Calculations on the (130) surface of Ta3GaSi5 (space group C2) with r²SCAN yield a surface formation energy of 2.28 J/m².
Calculations on a CuMoS3(010) slab (space group No. 26) with r²SCAN yield a surface formation energy of 0.03 J/m².
With r²SCAN, we obtain for a Cu2HgGeSeS3(110) slab (space group No. 8) a surface formation energy of 0.42 J/m².
With r2SCAN+rVV10, we obtain for a NaNdSe2(10-17) slab (space group No. 166) a surface formation energy of 0.57 J/m².